Simulation summary

a (10-10)-oriented Ga5AlN3As3 surface (#157) (16.0 Å film) was studied in GAM, where its computed electronic band gap equals 0.0 eV. CuAg2TaSSe3 (Cm) was studied in PBEsol, where its electron band mass equals 0.65 m0. BaLaAgS3 (P21/m) was studied in MACE-MPA-0 (machine-learned potential), where its heat of formation equals -1.7 eV atom⁻¹. A gallium atom occupying an aluminum lattice site (GaAl) (7-fold site) in SrY2Ag2Al7 (#166) (1 in 28) was studied in HSE06 (remark: doubtful: it includes the strain energy of another functional's geometry), where its substitution energy equals -0.1 eV. Within HSE06, HfMnO4 (#13) (remark: not the ground state) is found to have a largest on-site spin moment of 2.685 μ_B. Within r2SCAN+D3(BJ), the neutral gallium vacancy (VGa) (site 1 of 2) in ScInGaN3 (#156) (36-atom cell) is found to have a M_tot per cell of 3 μ_B and a largest on-site spin moment of 0.654 μ_B. Within r2SCAN, a neutral native phosphorus interstitial (P_{i}) in Sr4PtPd5P6 (#71) (32-atom cell) is found to have a N(E) within ~0.4 eV of EF of 0.322 states/eV per atom. Within revTPSS, the (100) surface of Pb4SnS3Se2 (Imm2) (8.4 Å film) is found to have an electron affinity (EA) of 3.4 eV. Hf6NiPd5Ga6 (#174) (close pair) was studied in HSE06 (remark: doubtful: it includes the strain energy of another functional's geometry), where its pair binding energy (negative = bound) equals -0.076 eV. Within BEEF-vdW, the (001) surface of NaBH4 (P42/nmc) (11.6 Å film) is found to have an ionization energy of 7.3 eV. The (100) surface of ErPdAsP (P4/nmm) (3.9 Å film) was studied in EV93, where its electron work function equals 3.7 eV. Within HSE06, a (11-20)-oriented Ag2CuAl2 surface (#160) (7.1 Å film) is found to have an electron work function of 4.2 eV. Within PBEsol, a (001)-oriented slab of MgIn8 (about 10 Å thick, with Al for the outermost In) is found to have an electron work function of 4.1 eV. A neutral La interstitial in La2Au4InGa3 (P-4m2) (30-atom cell) was studied in HSE06, where its N(E) within ~0.4 eV of EF equals 0.371 states/eV per atom. Within MACE-MPA-0 (machine-learned potential), a silver atom occupying a platinum lattice site (AgPt) in Fe2Co2PtNi7 (#123) (1 in 4) is found to have a substitution energy of 1.0 eV. Within PBEsol, a neutral Nb interstitial in KBa3Nb4O12 (P4/mmm) (40-atom cell, from the pure elements) is found to have an E_f of 6.2 eV.